Simulation summary

Q: What does DFT-HSE06 give for Ba$_{3}$HgSnSe$_{2}$S$_{2}$F$_{4}$ (C222$_{1}$)?
A: The computed band gap is 2.50 eV.

Q: What does DFT-HSE06 give for Ba$_{3}$Sc$_{2}$O$_{5}$F$_{2}$ (I4/mmm)?
A: The computed band gap is 5.47 eV.